Computed values

crystal & symmetry & case & theory & remark & E$_{b}$(solute–vacancy), with E$_{b}$ > 0 for attraction [eV] \\
\hline
nickel monoaluminide & Pm$\bar{3}$m & Cd diffusing by the vacancy mechanism, Ni-site substitutional–vacancy pair, vacancy also on the Ni site & optB86b-vdW on r2SCAN geometries & not checked against measurements & 0.12 \\
zirconium carbide & Fm$\bar{3}$m & Hf diffusing by the vacancy mechanism, Zr-site substitutional–vacancy pair, vacancy also on the Zr site & RPBE on r2SCAN geometries & not checked against measurements; a lower resting form isn't counted & 0.01 \\
Ru2Al3 & I4/mmm & Ni migration by the vacancy mechanism, on Al's site, paired with a vacancy of Al & RPBE on r2SCAN geometries & not checked against measurements & 0.08 \\
TiAl3 & I4/mmm & Nb migration by the vacancy mechanism, starting from Nb on Al's site and a vacancy of Al, whose lowest pair has Nb moved to Ti's site & PBEsol on r2SCAN geometries & not checked against measurements; the host rearranges differently round the pair and the lone vacancy & 0.48 \\
vanadium nitride & P$\bar{6}$m2 & Sn diffusing by the vacancy mechanism, replacing vanadium, with a vanadium-site vacancy as its partner & optB86b-vdW on r2SCAN geometries & not checked against measurements; a structure wasn't relaxed in its final electronic state & 0.66 \\
tantalum disilicide & P6$_{2}$22 & Rh diffusing by the vacancy mechanism, Si-site substitutional–vacancy pair, vacancy also on the Si site & r²SCAN & not checked against measurements & 0.43 \\
divanadium nitride & P$\bar{3}$1m & Be diffusing by the vacancy mechanism, replacing vanadium, with a vanadium-site vacancy as its partner & RPBE on r2SCAN geometries & not checked against measurements; a structure wasn't relaxed in its final electronic state & 0.37 \\
Ti2CN & I41/amd & Re migration by the vacancy mechanism, an ordered alloy, on Ti's site, paired with a vacancy of Ti & RPBE on r2SCAN geometries & not checked against measurements & 0.50 \\
cobalt disilicide & Fm$\bar{3}$m & La diffusing by the vacancy mechanism, Si-site substitutional–vacancy pair, vacancy also on the Si site & RPBE on r2SCAN geometries & not checked against measurements; a structure wasn't relaxed in its final electronic state; the host rearranges differently round the pair and the lone vacancy & 3.80 \\
tantalum diboride & P6/mmm & Sb diffusing by the vacancy mechanism, Ta-site substitutional–vacancy pair, vacancy also on the Ta site & RPBE on r2SCAN geometries & not checked against measurements & 0.39 \\
platinum dialuminide & Fm$\bar{3}$m & Sc diffusing by the vacancy mechanism, Al-site substitutional–vacancy pair, vacancy also on the Al site & PBEsol on r2SCAN geometries & not checked against measurements & 0.19 \\
MoC & P-6m2 & Pd migration by the vacancy mechanism, on C's site, paired with a vacancy of C & RPBE on r2SCAN geometries & not checked against measurements; the host rearranges differently round the pair and the lone vacancy & 0.72 \\
tantalum nitride & P$\bar{6}$m2 & K diffusing by the vacancy mechanism, Ta-site substitutional–vacancy pair, vacancy also on the Ta site & r²SCAN & not checked against measurements; a structure wasn't relaxed in its final electronic state & 1.05 \\
iridium monosilicide & Pnma & Mo diffusing by the vacancy mechanism, replacing iridium, paired with an iridium vacancy, b the shortest and c the longest axis & RPBE on r2SCAN geometries & not checked against measurements & 0.11 \\
RhSi & Pnma & Sc migration by the vacancy mechanism, on Rh's site, paired with a vacancy of Rh, axes b < a < c & RPBE on r2SCAN geometries & not checked against measurements & 0.43 \\
iridium oxide & P4$_{2}$/mnm & Co diffusing by the vacancy mechanism, Ir-site substitutional–vacancy pair, vacancy also on the Ir site & PBEsol on r2SCAN geometries & not checked against measurements & 0.00 \\